With GAM, we obtain for chloranil (C6Cl4O2) (-0.75% biaxial strain in the (001) plane) (remark: doubtful) a me* of 4.90 m_0.
With hybrid DFT (HSE06), we obtain for WTi5Al2 (space group #115) (remark: doubtful) a heat of formation of -0.21 eV atom⁻¹.
With DFT (PBEsol), we obtain for ZrFePb2O6 (space group #225) a magnetization M of 0.20 μ_B/atom.
Calculations on CB4Cl6O (space group R3m) (+1.5% shear strain between [0001] and [11-20]) with rev-vdW-DF2 (remark: doubtful: the result may have an error that comes from the set-up or the analysis) yield a me* of 2.35 m_0.
With revTPSS, we obtain for ScAl2 (space group P6/mmm) a density of states N(E) averaged over approximately EF ± 0.2 eV of 0.383 states/eV per atom and a mean Fermi velocity ⟨vF⟩ of 5.486 10⁵ m/s.
Calculations on C16H12N8Te2 (space group #2) with PET-OMat-S+D3(BJ) (machine-learned potential) yield a volume per atom of 11.1 Å³ per atom.
With r2SCAN+rVV10, we obtain for Ti4PtS10 (space group #12) (+3% biaxial strain in the (001) plane, other dimensions held) a strain energy Es of 16.42 meV per atom and an average in-plane normal stress (+ tensile, − compressive) of 4.589 GPa.
Calculations on AlB4N5 (space group #82) (-1.5% uniaxial strain along [001]) with DFT (r2SCAN) yield a volume per atom of 6.7 Å³ per atom.